Calculated properties

transition-state theory on optB88-vdW//r²SCAN+rVV10 (no better than guessing on published processes) gives the initial uptake of tris(tert-butoxy)(hydroxy)silane with no inhibitor on clean Mo(110) vs. amorphous SiO2 with 4.1 OH/nm² (partial pressure of the precursor: 10 Pa) (remark: r2SCAN+rVV10 missed its lab check on sticking probabilities; first steps on ideal surfaces, not a film's selectivity; one patch of a glass that a learned potential made; the slab has a lower form; this approach missed its lab check on selectivity) an orders of magnitude by which uptake on Mo(110) is faster than on SiO2 at 150 °C of 0.0.